{"formula": "hexagonal B₃Ni₇", "sg": "No. 186", "case": "Liᵢ", "xc": "r²SCAN", "binding energy of a single interstitial Li atom [eV]": -1.89, "single-Li insertion potential [V]": -1.89, "effective volume of one added lithium atom [Å³]": 9.9, "change in total cell magnetisation on addition of one lithium atom [μB]": 0.00}
{"formula": "orthorhombic C₂TiV₂", "sg": "No. 71", "case": "Liᵢ", "xc": "r²SCAN", "binding energy of a single interstitial Li atom [eV]": -2.22, "single-Li insertion potential [V]": -2.22, "effective volume of one added lithium atom [Å³]": 7.2, "change in total cell magnetisation on addition of one lithium atom [μB]": 0.00}
{"formula": "hexagonal AlC₂Nb₃", "sg": "No. 194", "case": "Liᵢ", "xc": "r²SCAN", "binding energy of a single interstitial Li atom [eV]": -1.37, "single-Li insertion potential [V]": -1.37, "effective volume of one added lithium atom [Å³]": 6.3, "change in total cell magnetisation on addition of one lithium atom [μB]": 0.00}
{"formula": "Sc4In2O9", "sg": "P-3c1", "case": "interstitial Li", "xc": "r²SCAN", "remark": "may include the filling of a band", "binding energy of a single interstitial Li atom [eV]": -1.18, "single-Li insertion potential [V]": -1.18}
{"formula": "trigonal manganese ferrocyanide (Mn₂Fe(CN)₆)", "sg": "No. 162", "case": "Liᵢ", "xc": "r²SCAN", "binding energy of a single interstitial Li atom [eV]": -0.37, "single-Li insertion potential [V]": -0.37, "effective volume of one added lithium atom [Å³]": 2.4, "change in total cell magnetisation on addition of one lithium atom [μB]": 1}
{"formula": "tetragonal Al₈Ge", "sg": "No. 139", "case": "Liᵢ", "xc": "r²SCAN", "remark": "sensitive to the k-mesh, with the framework broken", "binding energy of a single interstitial Li atom [eV]": -1.46}
{"formula": "Gd2Mo3O12", "sg": "Pba2", "case": "interstitial Li", "xc": "r²SCAN", "remark": "may include the filling of a band", "binding energy of a single interstitial Li atom [eV]": 1.00, "single-Li insertion potential [V]": 1.00}
{"formula": "monoclinic chromium diphosphide (CrP₂)", "sg": "No. 12", "case": "Liᵢ", "xc": "r²SCAN", "binding energy of a single interstitial Li atom [eV]": -1.58, "single-Li insertion potential [V]": -1.58, "effective volume of one added lithium atom [Å³]": 9.5, "change in total cell magnetisation on addition of one lithium atom [μB]": 0.00}
{"formula": "orthorhombic CdSTe₄Zn₄", "sg": "No. 44", "case": "Liᵢ", "xc": "r²SCAN", "remark": "may include the filling of a band", "binding energy of a single interstitial Li atom [eV]": -0.42, "single-Li insertion potential [V]": -0.42}
{"formula": "monoclinic Hg₂MgTe₃", "sg": "No. 9", "case": "Liᵢ", "xc": "r2SCAN+rVV10", "binding energy of a single interstitial Li atom [eV]": 0.52, "single-Li insertion potential [V]": 0.52, "effective volume of one added lithium atom [Å³]": 20.1, "change in total cell magnetisation on addition of one lithium atom [μB]": 0.00}
{"formula": "Hf3C2N", "sg": "P-3m1", "case": "interstitial Li", "xc": "r²SCAN", "binding energy of a single interstitial Li atom [eV]": -4.09, "single-Li insertion potential [V]": -4.09, "effective volume of one added lithium atom [Å³]": 8.3, "change in total cell magnetisation on addition of one lithium atom [μB]": 0.00}
{"formula": "Mg2Sn2As3P", "sg": "C2", "case": "interstitial Li", "xc": "r2SCAN+rVV10", "remark": "may include the filling of a band", "binding energy of a single interstitial Li atom [eV]": -0.01, "single-Li insertion potential [V]": -0.01}
{"formula": "MnP-type palladium monogermanide", "case": "Liᵢ", "xc": "r²SCAN", "binding energy of a single interstitial Li atom [eV]": -0.24, "single-Li insertion potential [V]": -0.24, "effective volume of one added lithium atom [Å³]": 10.3, "change in total cell magnetisation on addition of one lithium atom [μB]": 0.00}
{"formula": "tetragonal Fe₇Mn", "sg": "No. 139", "case": "Liᵢ", "xc": "r²SCAN", "binding energy of a single interstitial Li atom [eV]": -3.35, "single-Li insertion potential [V]": -3.35, "effective volume of one added lithium atom [Å³]": 15.2, "change in total cell magnetisation on addition of one lithium atom [μB]": 0.66}
{"formula": "hexagonal Ge₄NdNi₆", "sg": "No. 187", "case": "Liᵢ", "xc": "r²SCAN", "remark": "4f moments left out", "binding energy of a single interstitial Li atom [eV]": -1.91, "single-Li insertion potential [V]": -1.91, "effective volume of one added lithium atom [Å³]": 9.5, "change in total cell magnetisation on addition of one lithium atom [μB]": 0.00}
{"formula": "tetragonal AgIn₈La₂", "sg": "No. 123", "case": "Liᵢ", "xc": "r²SCAN", "binding energy of a single interstitial Li atom [eV]": 0.53, "single-Li insertion potential [V]": 0.53, "effective volume of one added lithium atom [Å³]": 13.9, "change in total cell magnetisation on addition of one lithium atom [μB]": 0.00}
{"formula": "orthorhombic CGaTi₃", "sg": "No. 63", "case": "Liᵢ", "xc": "r²SCAN", "binding energy of a single interstitial Li atom [eV]": -2.82, "single-Li insertion potential [V]": -2.82, "effective volume of one added lithium atom [Å³]": 11.6, "change in total cell magnetisation on addition of one lithium atom [μB]": 0.00}
{"formula": "ZnZr6N4", "sg": "Cmcm", "case": "interstitial Li", "xc": "r²SCAN", "binding energy of a single interstitial Li atom [eV]": -2.96, "single-Li insertion potential [V]": -2.96, "effective volume of one added lithium atom [Å³]": 8.6, "change in total cell magnetisation on addition of one lithium atom [μB]": 0.00}
{"formula": "Nb8Ni2PdSb4", "sg": "I-42m", "case": "interstitial Li", "xc": "r²SCAN", "binding energy of a single interstitial Li atom [eV]": 0.73, "single-Li insertion potential [V]": 0.73, "effective volume of one added lithium atom [Å³]": 5.6, "change in total cell magnetisation on addition of one lithium atom [μB]": 0.00}
{"formula": "trigonal Al₄In₂O₉", "sg": "No. 165", "case": "Liᵢ", "xc": "r²SCAN", "remark": "may include the filling of a band", "binding energy of a single interstitial Li atom [eV]": -0.83, "single-Li insertion potential [V]": -0.83}
{"formula": "cubic N₄ScZr₃", "sg": "No. 221", "case": "Liᵢ", "xc": "r²SCAN", "binding energy of a single interstitial Li atom [eV]": -4.16, "single-Li insertion potential [V]": -4.16, "effective volume of one added lithium atom [Å³]": 7.7, "change in total cell magnetisation on addition of one lithium atom [μB]": 0.00}
{"formula": "trigonal Bi₂Mg₄O₉", "sg": "No. 165", "case": "Liᵢ", "xc": "r²SCAN", "remark": "may include the filling of a band", "binding energy of a single interstitial Li atom [eV]": 2.02, "single-Li insertion potential [V]": 2.02}
{"formula": "PtN2", "sg": "Pa-3", "case": "interstitial Li", "xc": "r²SCAN", "binding energy of a single interstitial Li atom [eV]": -2.75, "single-Li insertion potential [V]": -2.75, "effective volume of one added lithium atom [Å³]": 9.9, "change in total cell magnetisation on addition of one lithium atom [μB]": 0.00}
{"formula": "TiAs", "sg": "P63/mmc", "case": "interstitial Li", "xc": "r²SCAN", "binding energy of a single interstitial Li atom [eV]": -0.25, "single-Li insertion potential [V]": -0.25, "effective volume of one added lithium atom [Å³]": 7.7, "change in total cell magnetisation on addition of one lithium atom [μB]": 0.00}